interstitial B in the W(110) subsurface, 1.8 × 10¹⁴ B atoms/cm², most stable position down to a depth of 2.15 Å; r²SCAN+rVV10 on rescaled rev-vdW-DF2 geometries (remark: the same calculation in rev-vdW-DF2 missed its lab check on pure metals); solution energy of boron with respect to gaseous BH3 less 3/2 H2 (exothermic negative) 0.11 eV; ΔE relative to on-surface B 1.36 eV
the reaction Al(dmap)I* → AlI* + dmap* on Al-terminated Ni2Al3(10-11), dmap: 1-dimethylamino-2-propoxide; rev-vdW-DF2 (remark: DFT didn't follow the whole path); Al-O bond length in the transition state (breaking bond) 1.88 Å; imaginary frequency of the transition state (magnitude, rigid slab) 58 cm⁻¹; Q_ads^TS (Bader, net) -0.82 e; ΔZPE‡ (forward) -0.05 eV
regular Si-Si bond with an added Cl atom near the nitrided SiO2/Si(001) interface, 1.2 angstroms inside the silicon from interface 1; HISS (remark: one site in one model; the defect moves or rebonds away from this site; not checked against measurements); E_b(Cl) at constant q = 0 (vs. free Cl atom, E_b > 0 means bound) 1.21 eV
bare (0001) surface of hexagonal La2O3, etch step SOCl2(g) → Cl (on 2 La) + SOCl (on 1 La and 1 O), with the surface's La-O formed (SOCl2 breaking its S-Cl bond), A_cell = 1.20 nm²; HSE06-D3(BJ)//r²SCAN+rVV10 (remark: not checked against measurements; a barrierless path may exist; the path starts from an adduct; the saddle covers only a later part of the step; the saddle covers only part of the step); E_a (reverse) 1.67 eV
4H-SiC/SiO2 heterostructure formed on the polar faces, C atom (bonded to 4 Si at 1.83 to 2.18 Å; 3.1 Å from the defect's centre; 1.3 Å into the 4H-SiC from the interface at the Si face (0001) of 4H-SiC) at a C vacancy (charge -2; 3.8 Å into the 4H-SiC from the interface at the Si face (0001) of 4H-SiC) in a stack; r²SCAN ΔSCF on HSE06 geometries (remark: atoms' shifts narrowly missed their lab check; one small model of the interface); C 1s binding energy shift with respect to the average in the interior of defect-free 4H-SiC -1.27 eV
alpha-gallium mononitride, Fe atom occupying a Ga lattice site complexed with a P atom occupying a N lattice site, charge +1, spin 2, about C3v symmetry, nucleus: Ga with 4 N at 1.94 to 1.99 Å, 4.76 Å from the atom with the most spin; r²SCAN on HSE06 geometries (remark: may be spin-contaminated; the isotropic part lacks core polarization; in a test radical the isotropic part was over 25% off the all-electron value); gallium-69 contact hyperfine constant 0.91 MHz; Ga-69 dipolar hyperfine constant A_dip (A∥ = A_iso + 2A_dip) 0.40 MHz
cleavage of the Si–C bond in Si(OH)3-CH2Si(OH)3 (model cluster for SiC or SiCO) by aqueous F⁻, extra explicit waters: 3, etchant: 1 M, mechanism: associative; ωB97M-V/C-PCM//B3LYP-D4 (remark: this method missed its lab check); Gibbs energy change ΔG for forming the prereaction complex from the separated reactants at 25 °C 2.8 kJ mol⁻¹; activation free energy from the separated reactants to the first transition state (Si–F bond formation) at 25 °C 35.1 kJ mol⁻¹; G_rel of the intermediate (adduct, 25 °C, separated reactants as reference) 30.9 kJ mol⁻¹; ΔG_TS2 relative to the free reactants (Si-C breaking with H transfer, T = 25 °C) 115.9 kJ mol⁻¹; free energy of the product complex with respect to the isolated reactants at 25 °C -78.3 kJ mol⁻¹
rutile GeO2 (P42/mnm), Ga on Ge's site, net spin 1 μB at charge 0 and 0 μB at charge -1; HSE06 (remark: such values missed their lab check); effective harmonic phonon energy of the q = 0 potential energy curve in the 0/-1 configuration coordinate diagram 36 meV; E_rel (q = -1, from the q = 0 geometry) 1.32 eV; Huang–Rhys factor in charge state -1, starting from the geometry of charge state 0 26; effective harmonic phonon energy of the q = -1 potential energy curve in the 0/-1 configuration coordinate diagram 44 meV; emission FWHM at 0 K for electron capture in charge state 0 0.64 eV
CH4 adsorbed on a bare GaSb(110) slab, adsorbed as the whole molecule, 0.63 per square nanometre; r²SCAN+rVV10; total Bader charge summed over the adsorbate atoms, net of nuclear charge -0.03 e; adsorption-induced change in vacuum level, ΔE_vac -0.08 eV
low-density non-crystalline SiO2, reaction Si-O + HCl → Si-Cl + H-O of one molecule with one Si-O bond, scission of a representative 1.62 Å bond, with 4 O around the attacked silicon and 2 Si subtending 123° at the leaving oxygen; r²SCAN+rVV10 (remark: the glass is a bond-switching model; rough, as the saddle's unstable mode wasn't resolved); zero-point vibrational energy (ZPVE) correction to the saddle-point energy relative to the free molecule and the gas-free glass 0.12 eV
4H-carborundum, Fe atom occupying a C lattice site, 4H, C(k) site, q = +1, 1 unpaired electron, off-site Fe resembling an interstitial next to a vacancy, phonon scattering by free carriers neglected, 1e20 defects/cm³, orientationally averaged; PBEsol (partly with r²SCAN force constants) + T-matrix and Boltzmann transport (remark: the same calculation in r2SCAN missed its lab check on dopants that give free carriers; leaves out scattering by the defect's spin or reorientation; may not be converged in the phonon mesh; from a small supercell, whose images affect the defect strongly); phonon thermal conductivity at 300 K with the defect's mass mismatch but unchanged force constants 229 W m⁻¹ K⁻¹
1,5-cyclooctadiene ligand loss from Pt(CH3)2(cod)* on Pt(111), leaving Pt(CH3)2* and cod* on the surface, cod: 1,5-cyclooctadiene; optB88-vdW//rev-vdW-DF2 (remark: this method puts whole depositions too far uphill); ΔE of reaction with adsorbates at infinite separation -0.43 eV
gaseous AsMe2(tBu), name: (tert-butyl)dimethylarsine; binary-encounter-Bethe (BEB) theory on G0W0 levels//ωB97X-D3(BJ) (remark: not checked against measurements); ⟨σ_ion v⟩ for Maxwellian electrons at kT_e = 2 eV 7.5e-16 m³/s; ⟨σ_ion v⟩ for Maxwellian electrons at kT_e = 3 eV 5.5e-15 m³/s; ⟨σ_ion v⟩ for Maxwellian electrons at kT_e = 5 eV 3.3e-14 m³/s; ⟨σ_ion v⟩ for Maxwellian electrons at kT_e = 10 eV 1.7e-13 m³/s
anatase TiO2 supercell of 16 formula units with 1 Ti replaced by In and 1 H added interstitially, stress-free, lowest-energy arrangement identified; HSE06 on r²SCAN+rVV10 geometries (remark: the same calculation in r2SCAN+rVV10 missed its lab check; the rutile cell can't hold a distortion that may lower it; these methods wrongly put other TiO2 phases below rutile); total energy with respect to the rutile phase -66.3 meV per formula unit
inward migration of hydrogen at the Ni/Si-terminated (010) surface of NiSi, axes b < a < c, the most weakly bound atom of an adsorbed layer of 10.4 H atoms/nm² (6 per cell), with the others left on the surface, from its most stable site on the surface to that up to 2.15 Å deep, no tunneling; r²SCAN+rVV10 + harmonic transition-state theory on rescaled rev-vdW-DF2 geometries and vibrations (remark: not checked against measurements); rate constant at 200 °C expressed as log₁₀(k/s⁻¹) 0.0; rate constant at 300 °C expressed as log₁₀(k/s⁻¹) 2.3; rate constant at 400 °C expressed as log₁₀(k/s⁻¹) 3.9
AlSb (F-43m) with Zn on 6.25% of the Al sites (1.1×10²¹ cm⁻³), periodic array of neutral dopants, at the undoped r2SCAN+rVV10 lattice, no spin-orbit coupling; LAK on r²SCAN geometries (remark: the same calculation in HSE06 missed its lab check); calculated ΔE_g (undoped host, same hole density, jellium background) 0.028 eV; m*_opt (undoped host + jellium, same hole concentration) 0.449 mₑ; unscreened plasma frequency ħω_p (undoped host, same hole density, compensating jellium) 1.81 eV
cubic InAl3As4 (P-43m, no. 215), Mg in an interstitial position, ordered alloy; r²SCAN with HSE06 band edges (remark: a further charge may be stable; a lower state may be missing; the guest may have taken a host atom's site); lowest charge state that is stable 0.00 e
Gd:HfO2 in the non-polar Pbcn phase, with Gd on 6.25% of cation sites and compensating V_O on 1.56% of O sites, polar-phase (001) in-plane lattice, ε_∥ = -2%, this phase in its lowest-energy epitaxial orientation, single quasirandom Hf30Gd2O63 supercell; r2SCAN (remark: not checked against measurements); relative energy (polar Pca2_1 film = 0) 13.8 meV per formula unit
Rh in place of one Zr atom 4.6 Å below the Si-terminated ZrSi2(021) surface, axes c < a < b; r²SCAN+rVV10 on rescaled rev-vdW-DF2 geometries (remark: the same calculation in rev-vdW-DF2 missed its lab check on pure metals); E_sub (Rh replacing Zr, solid Rh and Zr as references) 2.63 eV
HfO2 (amorphous, 6.7 surface OH per nm²), C atom (bonded to 3 H and O; one of 4 alike) of intact adsorbed Ti(OMe)4, surface concentration Γ = 0.84 nm⁻²; r²SCAN ΔSCF on r²SCAN+rVV10 geometries (remark: not checked against measurements; one small patch, and a learned potential made the glass; a bond of the surface opens); core-level C 1s binding-energy shift (relative to C bonded to 3 H and O in gaseous Ti(OMe)4) -1.33 eV; initial-state part of the C 1s shift (relative to C bonded to 3 H and O in gaseous Ti(OMe)4) 0.08 eV; final-state (screening) part of the C 1s shift (relative to C bonded to 3 H and O in gaseous Ti(OMe)4) -1.41 eV
Ga vacancy near the interface of SiO2 on the polar faces of Al0.25Ga0.75N, 5.8 Å into the Al0.25Ga0.75N from interface 1, the metal face, (0001), of Al0.25Ga0.75N against SiO2, at a site bonded to 4 N, Fermi level at the VBM of Al0.25Ga0.75N, against α-Ga; HSE06 (remark: one site in one model; the defect moves or rebonds away from this site; includes a wider rearrangement of the stack; not converged with the cell's size; an unsure charge correction; a hybrid's energy for a metal is a doubtful reference; not checked against measurements); E_f (q = +3) 4.79 eV
fluorinated m-ZrO2(-111) at 18.0 F/nm², etch step HF(g) → F (on 1 Zr) + H (on 1 O), with the surface's Zr-F and Zr-F formed, and O-Zr and Zr-F parted (HF splitting its H-F bond, starting over Zr and O), A_cell = 1.33 nm²; HSE06-D3(BJ)//r²SCAN+rVV10 (remark: not checked against measurements; the surface is metastable, as it has a lower form); adsorption energy E_ads before reaction (negative = exothermic) -0.67 eV; relative energy of the product (separated reactants = 0) 0.20 eV
Pt(MeCp)Me3 adsorbed on bare GaAs(110), adsorbed as the whole molecule, 0.74 per square nanometre; ωB97M-V//r²SCAN+rVV10 (remark: the same calculation in r2SCAN+rVV10 missed its lab check; partly dissociated, with a bond stretched by over 18%); adsorption energy, defined as E(adsorbate/surface) − E(surface) − E(free adsorbate) -0.94 eV
wurtzite aluminium nitride, O atom occupying a N lattice site complexed with a Si atom occupying an Al lattice site, charge +1, spin 1/2, about Cs symmetry, nucleus: N with 1 Si at 1.78 Å and 3 Al at 1.92 to 1.95 Å, 1.78 Å from the atom with the most spin, mean of 2 alike; HSE06 (remark: this charge is never the stable one); ¹⁴N A-tensor eigenvalue of smallest magnitude 19.8 MHz; principal component of A(¹⁴N) with the second-largest magnitude 20.1 MHz; ¹⁴N hyperfine A-tensor eigenvalue with the largest absolute value 28.5 MHz; core-polarization contribution to the ¹⁴N isotropic hyperfine coupling constant -2.24 MHz
aqueous deprotonation with ligand loss [VO2(C4H6O6)(H2O)3]⁺ → [VO(C4H4O6)(OH)(H2O)2] + H2O + H⁺, ligand, in any protonation state: L-tartrate; PBE0-D3(BJ)/SMD//B3LYP-D4 with no outer waters and a literature proton hydration energy (remark: the same calculation in ωB97M-V/SMD missed its lab check; the method's mean absolute error on like measurements is 4.1 log units); −log K_a at 25 °C -11.5
cubic BAs (F-43m), Bi on B's site; DD-RSH-CAM; zero-phonon transition energy for hole capture by the q = 0 defect 1.10 eV
bare (0001)-oriented Ru, band of the scissor of CH2 bonded to C and Zn (one mode per cell) at the reacting site before the step ZnEt* → Zn* + Et* (earlier: ZnEt2 dissociates at its bond to Et), 1.0 nm² per periodic cell; rev-vdW-DF2 (remark: such values missed their lab check in r2SCAN+rVV10); harmonic frequency ω 1396 cm⁻¹
amorphous In-Ga oxide (In:Ga = 1:2), In atom (bonded to 6 O; to 5 O without the defect; 2.84 Å from the defect) at interstitial H (charge -1; as a hydroxyl; nearest metals Ga at 2.3 Å, In at 2.5 Å, In at 2.5 Å, In at 2.8 Å and Ga at 3.1 Å); r2SCAN (remark: not checked against measurements; a learned potential made the glass; metals trap two of the electrons, and in HSE06 such forms are almost never as stable as charge +1; includes a lasting rearrangement of the glass; without the cell's charged background, about 0.2 eV higher per unit of positive charge; with the core hole its sign may differ); initial-state In 1s core-level binding energy shift relative to the In average in the defect-free film -0.09 eV; change in the atom's initial-state In 1s binding energy on introducing the defect -0.31 eV
bare tetragonal SrTiO3(001), SrO-ended, ordered monolayer of the thiol C12H26S (R-SH → RS* + H*, R = dodecyl, H* on a surface anion), molecular coverage 3.3 nm⁻², 1 per periodic cell; rev-vdW-DF2; no. of gauche bonds in tails 0 per cell; mean number of adsorbate–substrate bonds 2 per molecule; average length of the bonds between the molecule's sulfur and surface strontium 3.00 Å
Ir(111) (clean surface), ordered monolayer of the amine C8H19N (R-NH2 → RNH2*, R = octyl), molecular coverage 3.93 nm⁻², 1 per periodic cell; r²SCAN+rVV10 on rev-vdW-DF2 geometries (remark: not checked against measurements; a thicker slab probably binds a little more strongly); average reaction energy per adsorbate (uncoated surface and gas as reference, negative = favourable) -1.94 eV
β-Si3N4 (0001) with surface densities of 6.0 nm⁻² for NH2 and 6.0 nm⁻² for NH, intact adsorbed W(NtBu)2(NMe2)2, surface concentration Γ = 0.67 nm⁻²; r²SCAN on r²SCAN+rVV10 geometries; ΔE_vac relative to the adsorbate-free surface -0.06 eV
rock-salt tantalum(IV) carbide, Ta-vacancy-assisted migration of Ta-site Au, path: the lowest for long-range travel; r2SCAN (remark: not checked against measurements); migration energy barrier 4.22 eV